amorphous InGaZnO4 generated with a cooling rate of 3 K/ps, O atom (bonded to 2 In and 1 Zn; 2.96 Å from the defect) at an O vacancy (charge +2; the missing O was bonded to 1 In and 2 Ga; nearest metals Ga at 2.4 Å, Zn at 2.7 Å, Ga at 2.7 Å, In at 2.8 Å and Zn at 2.8 Å)
functional: LAK on r2SCAN geometries
remark: such values missed their lab check; a learned potential made the glass
nuclear quadrupole coupling constant C_Q of ¹⁷O: 5.46 MHz